According to r2SCAN+rVV10, Y6Sb3As2Se [C2/m] has an electric field gradient (EFG) Vzz at arsenic nuclei of -1.21 ×10²¹ V/m², a (Vxx − Vyy)/Vzz at the As site of 0.39, an As NQCC (absolute value) of 9.12 MHz, a highest zero-field quadrupole resonance frequency of the As nuclei of 4.68 MHz, an electric field gradient (EFG) Vzz at selenium nuclei of -2.40 ×10²¹ V/m² and a (Vxx − Vyy)/Vzz at the Se site of 0.44.
According to r2SCAN+rVV10, Sc2Br2Cl [C2/m] has a distance between the nearest scandium and chlorine atoms of 2.50 angstrom and a distance between the nearest scandium and bromine atoms of 2.64 angstrom.
According to r2SCAN+rVV10, SnAuCsS3 [C2/m] has a mean Cs Bader volume of 39.9 Å^3, a mean Au Bader volume of 29.4 Å^3, a mean Sn Bader volume of 17.9 Å^3 and a mean S Bader volume of 31.3 Å^3.
At the DFT (r2SCAN) level, GaLa2Si2 [Immm] shows a ρλ product along the least favorable axis of 25.2 ×10⁻¹⁶ Ω m².
According to DFT (r2SCAN), InNi2La4B6 [R-3m] has an electronic DOS at the Fermi energy of 0.31 per eV per atom.
At the DFT (r2SCAN) level, InTiHfC [P-3m1] shows a mean imaginary dielectric constant ε₂ due to interband transitions at wavelengths of 800 to 2500 nm of 23.
At the DFT (r2SCAN) level, Ta2Ba2O7 [C2/m] shows a hull distance of 145 meV atom⁻¹, a cohesive energy of 6.79 eV per atom, a density ρ of 5.52 g/cm3 and a formation enthalpy with spin-orbit coupling of -3.160 eV per atom.
According to r2SCAN+rVV10, WCu2Te4 [I-42m] has a volume of 27.8 A^3/atom.